Simulation summary

Calculations on zinc manganese gallium sulfide (ZnMnGa<sub>4</sub>S<sub>8</sub>) [P-4] with r²SCAN yield a mean Zn Bader volume of 13.4 Å3, a mean Mn Bader volume of 13.9 Å3, a mean Ga Bader volume of 12.5 Å3 and a mean S Bader volume of 27.8 Å3.
Calculations on TlMoO<sub>2</sub>F<sub>3</sub> [Imma] with r2SCAN+rVV10 yield a mean Tl Bader volume of 29.1 Å3, a mean Mo Bader volume of 8.9 Å3, a mean O Bader volume of 16.3 Å3 and a mean F Bader volume of 13.8 Å3.
With r²SCAN, we obtain for silver vanadium selenide (AgVSe<sub>2</sub>) [Pbcm] a mean Ag Bader volume of 24.7 Å3, a mean V Bader volume of 10.6 Å3 and a mean Se Bader volume of 24.7 Å3.
With r²SCAN, we obtain for platinum scandium oxide (Pt<sub>2</sub>ScO<sub>6</sub>) [P-31m] a mean Pt Bader volume of 11.9 Å3, a mean Sc Bader volume of 8.7 Å3 and a mean O Bader volume of 11.6 Å3.
With r²SCAN, we obtain for ZrGeSi [Cmcm] a mean Zr Bader volume of 14.1 Å3, a mean Ge Bader volume of 19.2 Å3 and a mean Si Bader volume of 19.2 Å3.
Calculations on AgMnOS [P4/nmm] with r²SCAN yield a mean Ag Bader volume of 19.4 Å3, a mean Mn Bader volume of 10.1 Å3, a mean O Bader volume of 12.7 Å3 and a mean S Bader volume of 22.6 Å3.
With r2SCAN+rVV10, we obtain for K<sub>3</sub>Mg<sub>2</sub>Cl<sub>6</sub>F [I4/mmm] a mean K Bader volume of 21.3 Å3, a mean Mg Bader volume of 5.2 Å3, a mean Cl Bader volume of 32.2 Å3 and a mean F Bader volume of 15.8 Å3.
With r²SCAN, we obtain for Nb<sub>4</sub>BTe<sub>5</sub> [C2/m] a mean Nb Bader volume of 14.8 Å3, a mean B Bader volume of 13.4 Å3 and a mean Te Bader volume of 31.7 Å3.
With r2SCAN+rVV10, we obtain for C<sub>10</sub>H<sub>6</sub>O<sub>6</sub> [C2/c] a mean C Bader volume of 9.1 Å3, a mean H Bader volume of 4.3 Å3 and a mean O Bader volume of 15.7 Å3.
With r2SCAN+U, we obtain for cobalt protactinium fluoride (CoPaF<sub>6</sub>) [R-3] a mean Co Bader volume of 9.1 Å3, a mean Pa Bader volume of 18.3 Å3 and a mean F Bader volume of 16.5 Å3.
Calculations on Ge<sub>64</sub>O [P-43m] with r²SCAN yield a mean Ge Bader volume of 22.8 Å3 and a mean O Bader volume of 11.6 Å3.
With r²SCAN, we obtain for copper titanium oxide (Cu<sub>2</sub>Ti<sub>3</sub>O<sub>8</sub>) [C2/m] a mean Cu Bader volume of 9.9 Å3, a mean Ti Bader volume of 6.8 Å3 and a mean O Bader volume of 12.6 Å3.
With r2SCAN+rVV10, we obtain for scandium telluride (Sc<sub>2</sub>Te<sub>3</sub>) [P2<sub>1</sub>/m] a mean Sc Bader volume of 11.8 Å3 and a mean Te Bader volume of 42.0 Å3.
With r2SCAN+rVV10, we obtain for C<sub>12</sub>H<sub>16</sub>NiO<sub>2</sub>S<sub>8</sub> [P-1] a mean Ni Bader volume of 14.3 Å3, a mean H Bader volume of 6.5 Å3, a mean C Bader volume of 8.7 Å3, a mean O Bader volume of 12.0 Å3 and a mean S Bader volume of 25.8 Å3.
Calculations on PdCrO4 [I41md] with r²SCAN yield a mean Pd Bader volume of 10.6 Å3, a mean Cr Bader volume of 6.8 Å3 and a mean O Bader volume of 10.6 Å3.
With r²SCAN, we obtain for AcAg2O4 [C2/c] a mean Ag Bader volume of 15.1 Å3, a mean Ac Bader volume of 20.6 Å3 and a mean O Bader volume of 12.7 Å3.
With r2SCAN+U+rVV10, we obtain for manganese tin iodide (MnSn<sub>2</sub>I<sub>6</sub>) [P-31m] a mean Mn Bader volume of 14.0 Å3, a mean Sn Bader volume of 24.9 Å3 and a mean I Bader volume of 47.2 Å3.
Calculations on FeHP2O7 [P21/c] with r2SCAN+U yield a mean Fe Bader volume of 7.5 Å3, a mean H Bader volume of 1.3 Å3, a mean P Bader volume of 2.8 Å3 and a mean O Bader volume of 15.7 Å3.
Calculations on thallium chromium selenide (TlCr<sub>2</sub>Se<sub>4</sub>) [P2/m] with r2SCAN+rVV10 yield a mean Tl Bader volume of 31.1 Å3, a mean Cr Bader volume of 10.4 Å3 and a mean Se Bader volume of 29.0 Å3.
With r²SCAN, we obtain for TaNbNi4Ir2 [Amm2] a mean Ta Bader volume of 12.2 Å3, a mean Nb Bader volume of 11.9 Å3, a mean Ni Bader volume of 11.6 Å3 and a mean Ir Bader volume of 17.2 Å3.
With r²SCAN, we obtain for Sc<sub>3</sub>Mg<sub>3</sub>Pd<sub>2</sub>Au intermetallic [P-62m] a mean Sc Bader volume of 12.9 Å3, a mean Mg Bader volume of 6.9 Å3, a mean Pd Bader volume of 37.3 Å3 and a mean Au Bader volume of 41.8 Å3.
With r2SCAN+rVV10, we obtain for 1T-NbTe2 [P-3m1] a mean Nb Bader volume of 15.5 Å3 and a mean Te Bader volume of 33.0 Å3.
With r²SCAN, we obtain for SrRh<sub>2</sub>Zn intermetallic [R-3m] a mean Sr Bader volume of 21.4 Å3, a mean Rh Bader volume of 24.6 Å3 and a mean Zn Bader volume of 18.0 Å3.
With r2SCAN+rVV10, we obtain for cesium radium bromide (Cs<sub>2</sub>RaBr<sub>4</sub>) [I-42d] a mean Cs Bader volume of 37.2 Å3, a mean Ra Bader volume of 33.1 Å3 and a mean Br Bader volume of 41.7 Å3.